DFT results

Task: estimate the LAK on r²SCAN geometries result for an O atom (bonded to 3 In and 1 Zn at 2.04 to 2.20 Å) in amorphous InGaZnO4 (defect-free, quenched sample 3) (remark: such values missed their lab check; a learned potential made the glass).
Answer: nuclear quadrupole coupling constant C_Q of ¹⁷O 1.45 MHz